Calculated properties

r2SCAN meta-GGA run on amorphous Ti37Al27C36 with one added Rh atom, inserted into the largest voids, then relaxed, average over sites (remark: a learned potential made the glass) finished: magnetic moment of Rh at the saddle point of the lowest-barrier hop = 0.0 Bohr magnetons, nearest-neighbour distance of Rh at the saddle point of the lowest-barrier hop = 2.32 Å